First-principles data

Task: estimate the r²SCAN result for Nb2 O9 Sr4 (P6_3/m, hexagonal).
Answer: rate of change of the band gap with pressure 1.6 meV/GPa, calculated change in band gap per unit volumetric strain -0.15 eV, calculated slope of the minimum direct gap vs. ln(V/V_0) -0.74 eV and bulk modulus 90.1 GPa

Q: What does r²SCAN give for AuRuF6 (R-3)?
A: The rate of change of the band gap with pressure is -59.2 meV/GPa, the calculated change in band gap per unit volumetric strain is 1.21 eV, the calculated slope of the minimum direct gap vs. ln(V/V_0) is 1.20 eV, the volume dependence of the magnetic moment, ∂ln m/∂ln V is 0.02 and the bulk modulus is 20.4 GPa.

Task: estimate the r²SCAN result for Ba5(BO3)3F (Pnma).
Answer: rate of change of the band gap with pressure 103 meV/GPa, calculated change in band gap per unit volumetric strain -5.71 eV, calculated slope of the minimum direct gap vs. ln(V/V_0) -5.71 eV and bulk modulus 55.3 GPa

Task: estimate the r2SCAN+rVV10 result for As1 Ca6 Sb3 (P2_1/c, monoclinic).
Answer: rate of change of the band gap with pressure -38.4 meV/GPa, calculated change in band gap per unit volumetric strain 1.31 eV, calculated slope of the minimum direct gap vs. ln(V/V_0) 1.31 eV and bulk modulus 34.0 GPa

Q: What does r²SCAN give for Ag1 F5 Zn1 (P-1, triclinic)?
A: The rate of change of the band gap with pressure is 133 meV/GPa, the calculated change in band gap per unit volumetric strain is -2.13 eV, the calculated slope of the minimum direct gap vs. ln(V/V_0) is -0.94 eV and the bulk modulus is 16.0 GPa.

Task: estimate the r²SCAN result for Bi1 Ga1 Pt2 Ti2 (I-42d, tetragonal).
Answer: rate of change of the band gap with pressure 6.9 meV/GPa, calculated change in band gap per unit volumetric strain -0.97 eV, calculated slope of the minimum direct gap vs. ln(V/V_0) -0.97 eV and bulk modulus 139 GPa

Q: What does r²SCAN give for Ba2 O6 Os1 Sm1 (Fm-3m, cubic) (remark: 4f levels left out; 4f moments left out)?
A: The rate of change of the band gap with pressure is -13.3 meV/GPa, the calculated change in band gap per unit volumetric strain is 1.99 eV, the calculated slope of the minimum direct gap vs. ln(V/V_0) is 1.64 eV, the volume dependence of the magnetic moment, ∂ln m/∂ln V is 0.19 and the bulk modulus is 150 GPa.

Task: estimate the r2SCAN+U result for RbFeCl3·2H2O (Pcca, orthorhombic).
Answer: rate of change of the band gap with pressure 3.6 meV/GPa, calculated change in band gap per unit volumetric strain -0.07 eV, calculated slope of the minimum direct gap vs. ln(V/V_0) -0.07 eV, volume dependence of the magnetic moment, ∂ln m/∂ln V 0.00 and bulk modulus 20.1 GPa